thermal ALD of Ti5Si3 on Si/Ti-terminated Ti5Si3(0001) from TiI4, then SiH3CH3 (doses: 10 Pa for 2 s then 100 Pa for 10 s, with 5 s purges) was studied in a mean-field microkinetic model on optB88-vdW//rev-vdW-DF2 (worse than guessing on published processes) (remark: this model missed its lab check; saturation is unsure, as dense layers rebuild the surface; no growth of Ti5Si3; that may be false, as this functional puts deposition too far uphill), where its net areal density of Si atoms added per cycle at 200 °C equals 0.012 atoms/nm² and its net areal density of Ti atoms added per cycle at 200 °C equals 0.0071 atoms/nm².